- SnSrS3 in #62: MACE-MPA-0 (machine-learned potential) formation energy per atom -1.02 eV/atom
- ZnHgSeTe in #160: MACE-MPA-0 (machine-learned potential) cell volume per atom 30.2 Å3/atom
- β-ZnNi in #221: optB88-vdW (remark: without LO-TO splitting) ω_max(Γ) 231 cm-1
- FeCoB2 in I-4m2, -0.5% uniaxial strain along [100]: DFT-PBEsol cell volume per atom 7.7 Å3/atom
- diamond (C), +1.2% biaxial strain in the (001) plane: GW (G₀W₀@PBE) calculated smallest direct gap 7.038 eV; vs lab value: unstrained C (diamond, Fd-3m): smallest direct gap = 7.0 eV (approximate, optical spectrum threshold)
- Ge5C in #156: GFN1-xTB (tight binding) cell volume per atom 20.6 Å3/atom
- MnCo2Ti in #225: DFT (LDA) mass density 8.015 g cm⁻³, average nearest-neighbor distance 2.458 Å, lattice constant a 5.676 Å, average Mn-site bond length (8 nearest neighbors) 2.458 Å
- SnHfO4 in #65: DFT-PBEsol lattice constant a 6.774 Å, b-axis length 6.825 Å, lattice parameter c 3.195 Å, mass density 8.122 g cm⁻³, average nearest-neighbor distance 2.073 Å, shortest Hf–neighbor distance in the first coordination shell 2.068 Å
- Zn2SnGeO6 in R3, -1% biaxial strain in the (0001) plane: DFT-PBE calculated E_g 1.76 eV
- Ga2Ni3La in #189: DFT-PBE cell volume per atom 16.1 Å3/atom
- KMgNiO6I in P312: PBEsol+U largest local spin magnetic moment μ_spin 1.702 μB
- GeSb2S4, 2D slab: DFT-PBEsol (remark: doubtful) electron affinity 4.97 eV
- InBiS2Te in #44: DFT-PBE directionally averaged hole effective mass (harmonic mean) 1.312 m_0
- ordered GaSe0.75S0.25 in #156: PBE+D3 minimum optical phonon frequency ω_min at the Γ point (imaginary modes negative) 18.24 cm-1
- WMoN2 in Pmma, +2% uniaxial strain along [010]: DFT-r2SCAN lattice constant a 5.706 Å, b-axis length 2.904 Å, lattice parameter c 4.907 Å, mass density 12.57 g cm⁻³, average nearest-neighbor distance 2.176 Å, shortest Mo–neighbor distance in the first coordination shell 2.197 Å
- Ti2Nb3CN4 in Immm, -1.2% biaxial strain in the (010) plane: optB88-vdW electronic density of states near the Fermi level (within about 0.2 eV) 0.421 states/eV per atom